Simulation summary

r²SCAN gives HCrO2 in Cc, No. 9 a lattice constant a of 5.882 Å, a lattice constant b of 8.690 Å and a lattice constant c of 5.690 Å.